{"compound": "Ga2AlAs3", "space_group": "I-4m2", "method": "PBE", "remark": "doubtful: it includes the strain energy of another functional's geometry", "ΔE relative to the P-4m2 ordered structure (44% unlike pairs) [meV/atom]": 0.022}